Computed values

* In2Al2P3Sb (Pm): LDA B0 68 GPa
* tetragonal Ag2AlGaS4 (I-4): PET-OMAD-S+D3(BJ) (machine-learned potential) B0 77 GPa
* cubic In4As3P (P-43m): PET-MAD-S 1.6 (machine-learned potential) B0 58 GPa
* orthorhombic AgCuS (Cmcm): PBE+D3(BJ) B0 52 GPa